DFT results

Crystal & Symmetry & Case & Functional & Result \\
\hline
ordered Ge$_{0.5}$Si$_{0.5}$O$_2$ & C222$_1$ & (110) surface, 15.0 Å thick film & DFT-PBEsol & mean distance to the nearest neighbour 1.658 Å; distance between the film's outermost nuclei 13.81 Å; shortest distance between two atoms 1.613 Å \\
ScNbB$_2$ (scandium niobium boride) & Pmn2$_1$ & (100) surface, 6.3 Å thick film & DFT-r2SCAN & density of states within about 0.2 eV of the Fermi level 0.396 states/eV per atom \\